Calculated properties

Ba2SeS in R-3m, No. 166 was studied in HSE, where its calculated energy gap equals 2.92 eV.